With r²SCAN, we obtain for tetragonal Ni$_5$SiAs in P4/mmm an E$_{form}$ of -0.34 eV/atom. With r²SCAN, we obtain for NbTi5C6 in P-3m1 an E$_{form}$ of -1.00 eV/atom. Calculations on cubic LiHfRhGe in F$\bar{4}$3m with PET-MAD-S 1.6 (machine-learned potential) yield an E$_{form}$ of -0.66 eV/atom. Calculations on NaGaGeSe2S2 in C2 with r²SCAN yield an E$_{form}$ of -0.78 eV/atom. Calculations on orthorhombic TaVCo$_6$ in Cmmm with BEEF-vdW (remark: doubtful) yield an E$_{form}$ of -0.10 eV/atom. With vdW-DF-cx, we obtain for rhombohedral MgZn$_4$S$_4$Se in R3m an E$_{form}$ of -0.96 eV/atom. With MACE-MPA-0 (machine-learned potential), we obtain for hexagonal BaAu$_3$Ag$_2$ in P6/mmm an E$_{form}$ of -0.36 eV/atom. Calculations on orthorhombic LaYSe$_3$ in Fdd2 with rVV10 (remark: doubtful: it includes the strain energy of another functional's geometry) yield an E$_{form}$ of -1.89 eV/atom. With PET-OMAD-S (machine-learned potential), we obtain for hexagonal ZnTe in P6$_4$22 an E$_{form}$ of -0.28 eV/atom. In experiments on ZnTe (zincblende (B3), F-43m), the formation enthalpy is -120 kJ/mol (298 K). With PBEsol, we obtain for TaZr4Zn3 in P4/mmm an E$_{form}$ of -0.19 eV/atom. With MACE-MPA-0 (machine-learned potential), we obtain for tetragonal NiAuAgIn in I$\bar{4}$m2 an E$_{form}$ of -0.02 eV/atom. With SevenNet-0 (machine-learned potential), we obtain for Y7InO12 in Pm an E$_{form}$ of -3.20 eV/atom. With r²SCAN, we obtain for trigonal Mg$_2$CdZnS$_4$ in P3m1 an E$_{form}$ of -1.27 eV/atom. Calculations on orthorhombic Al$_5$P$_3$Se$_3$ in Pmm2 with rSCAN (remark: doubtful: it includes the strain energy of another functional's geometry) yield an E$_{form}$ of -0.87 eV/atom. With HSE06, we obtain for tetragonal CaYSn$_2$ in P4/mmm an E$_{form}$ of -0.64 eV/atom. With HSE06, we obtain for tetragonal Ni$_2$Al$_3$ in I4/mmm an E$_{form}$ of -0.58 eV/atom. In the lab, Ni2Al3 (P-3m1) shows a formation enthalpy of -67.5 kcal/mol (298 K).